Calculated properties

PBEsol+U+V (U and V by linear response) predicts that Ca2FeO4 [Pbca] (element: Fe) has a maximum local magnetic moment (PBEsol+U+V) of 3.36 μ_B. PBEsol+U+V (U and V by linear response) gives the rubidium sodium nickel fluoride Rb2NaNiF6 [I4/mmm, No. 139] (element: Ni) a maximum local magnetic moment (PBEsol+U+V) of 0.84 μ_B. PBEsol+U+V (U and V by linear response) predicts that CaFe(CO3)2 [R-3] has a maximum local magnetic moment (PBEsol+U+V) of 3.46 μ_B. PBEsol+U+V (U and V by linear response) gives LuVO3 perovskite (element: V) a maximum local magnetic moment (PBEsol+U+V) of 1.53 μ_B. PBEsol+U+V (U and V by linear response) predicts that Na3Mn2O5 [P-1] (element: Mn) has a maximum local magnetic moment (PBEsol+U+V) of 3.49 μ_B. PBEsol+U+V (U and V by linear response) predicts that calcite-type ferric borate (element: Fe) has a maximum local magnetic moment (PBEsol+U+V) of 3.99 μ_B. PBEsol+U+V (U and V by linear response) gives chromium(III) arsenate (CrAsO4) [Cmcm, No. 63] (element: Cr) a maximum local magnetic moment (PBEsol+U+V) of 2.45 μ_B. PBEsol+U+V (U and V by linear response) predicts that hexagonal barium cobaltite (element: Co) has a maximum local magnetic moment (PBEsol+U+V) of 1.22 μ_B. PBEsol+U+V (U and V by linear response) gives calcite-type chromium(III) borate a maximum local magnetic moment (PBEsol+U+V) of 2.53 μ_B. PBEsol+U+V (U and V by linear response) predicts that Mn7O6F2 [Imm2, No. 44] (element: Mn) has a maximum local magnetic moment (PBEsol+U+V) of 4.18 μ_B.